Formula, Case, Method, Remark, Result
HF adsorbed on graphite(0001), "coverage 0.77 per nm², intact", r2SCAN+rVV10, -, deformation energy of the surface 0.00 eV; deformation energy of the adsorbate 0.01 eV; interaction energy of the deformed adsorbate and surface -0.16 eV; nonlocal dispersion term of the adsorption energy -0.05 eV; zero-point energy change on adsorption 0.03 eV; highest harmonic wavenumber of the adsorbate 3932 cm-1
BF3 on amorphous Al2O3 with fluorine at 7.2 per nm², "coverage 0.90 per nm², intact", r2SCAN+rVV10, "one small patch, and a learned potential made the glass; the surface is metastable, as it has a lower form; a bond of the surface opens", deformation energy of the surface 2.88 eV; deformation energy of the adsorbate 2.70 eV; interaction energy of the deformed adsorbate and surface -7.04 eV; nonlocal dispersion term of the adsorption energy -0.20 eV; zero-point energy change on adsorption 0.04 eV; highest harmonic wavenumber of the adsorbate 1333 cm-1
NH3 adsorbate on 4H-SiC(0001) with a complete Si–H termination layer, "coverage 1.02 per nm², intact", r2SCAN+rVV10, -, deformation energy of the surface 0.00 eV; deformation energy of the adsorbate -0.01 eV; interaction energy of the deformed adsorbate and surface -0.09 eV; nonlocal dispersion term of the adsorption energy -0.07 eV; zero-point energy change on adsorption 0.02 eV; highest harmonic wavenumber of the adsorbate 3584 cm-1
"SiH2(NMe2)2 adsorbed on Si(100)-(2×1), with one OH and one H on each dimer, and every OH on the same side of the row", "coverage 0.85 per nm², intact", r2SCAN+rVV10, -, deformation energy of the surface 0.27 eV; deformation energy of the adsorbate 0.14 eV; interaction energy of the deformed adsorbate and surface -1.29 eV; nonlocal dispersion term of the adsorption energy -0.42 eV